DFT results

We ran r2SCAN+rVV10 on a free-standing (101) film of 8 cation layers cut from polar orthorhombic (Pca21) Hf0.5Zr0.5O2 (polar axis c, Hf and Zr in alternate planes, 1×2 cell, with 1 × (O²⁻ added on the positive face and O²⁻ taken off on the negative face) per 74 Å² cell) (remark: not checked against measurements) and found that its average bond length d_avg in cation layer 7 counted from the face on the positive side of the polarization is 2.123 Å and its average bond length d_avg in cation layer 8 counted from the face on the positive side of the polarization is 2.067 Å.